Calculated properties

Task: estimate the r²SCAN+rVV10 result for YSe2Cl2 (C2/m).
Answer: exfoliation energy normalised by in-plane area 9.5 meV Å⁻², energy of exfoliation 45 meV/atom, interlayer binding energy for an energetically more favourable stacking 11.4 meV Å⁻² and ionisation energy I of the free-standing layer 6.32 eV

Q: What does r²SCAN give for the BaF4(101) surface (P21/m) (top layer 0.5 F (out of 2 F), then 1.5 F (out of 2 F) and Ba)?
A: The F surface-atom displacement along the outward normal, referenced to the slab center is 0.07 Å.

Task: estimate the r²SCAN result for the As-F pair (As_Si–F_i) in α-quartz silica (P3221) (remark: the host may rearrange around As_Si–F_i(-2); F_i can rearrange into a lower defect).
Answer: E_bind (positive if bound) for As_Si[−1] + F_i[−1] → (As_Si–F_i)[−2] -0.47 eV

Q: What does HSE give for substitutional F on the S site (F_S) in Mg2TeS (P3m1) (remark: further charges may be stable)?
A: The transition level ε(+1/−1) measured from the VBM is 2.08 eV and the transition level ε(+1/−1) measured down from the CBM is 0.31 eV.

Task: estimate the r²SCAN+rVV10 result for a (21-30) slab of strontium oxychloride (Sr4OCl6) (P63mc) (top layer Cl, then Cl (out of SrOCl), Cl, half a layer of Sr, Sr, 2 Cl, half a layer of Sr, SrO (out of SrOCl) and Cl).
Answer: energy of the lowest unoccupied surface state below the CBM 0.17 eV and direction-averaged surface stress (tensile positive) 0.2 N/m

Q: What does r²SCAN give for a random alloy of Nb0.233Ni0.767B (Cmcm) (remark: The cell didn't keep the structure that is given, since its atoms moved up to 1.1 Å from their sites, so its values are those of a distorted form)?
A: The enthalpy of mixing is 111.2 meV/atom, the solid-solution interaction parameter W is 1.243 eV per shared site, the mass density is 7.22 g/cc and the volume in excess of the Vegard's law prediction is 3.1 %.

Task: estimate the r²SCAN result for the Bi2OS2(010) surface (Cmc21) (top layer S, then Bi, from the bulk band edges).
Answer: VBM depth below vacuum 4.92 eV

Task: estimate the r²SCAN+rVV10 result for WO(SO4)2 (P21/c).
Answer: ΔE_hull 0.0 meV/atom, cohesive energy 4.94 eV/atom, mass density 4.04 g/cc and formation energy E_f calculated with spin–orbit coupling (SOC) -1.588 eV/atom